First-principles data

| Compound | Space group | Case | Theory | ¹⁷O HFC principal value A_ii (lowest in magnitude) [MHz] | ¹⁷O A-tensor eigenvalue of intermediate magnitude [MHz] | ¹⁷O A-tensor eigenvalue of largest magnitude [MHz] | A_iso^core(¹⁷O) [MHz] |
|---|---|---|---|---|---|---|---|
| quartz (silica) | P3_221, #154 | Be_Si, charge -1, spin 1/2, about C1 symmetry, nucleus: O with 2 Si at 1.61 to 1.63 Å, 4.8 Å from the atom with the most spin | HSE06 hybrid DFT | -4.00 | -4.09 | -15.8 | 2.98 |